MACE-MPA-0 (machine-learned potential) gives TiMo (Pm-3m, no. 221) a ΔH_f of -0.04 eV per atom.
PET-OMat-S (machine-learned potential) predicts that MgZn2SSe2 (I-4m2, no. 119) has an average volume per atom of 23.5 A^3/atom.
rSCAN predicts that NaCl-type KH has a harmonic average of the effective mass of holes over crystal directions of 1.181 m_e.
DFT-PBEsol predicts that HfTi3C4 (Pm-3m, no. 221) has a bulk modulus K of 259 GPa.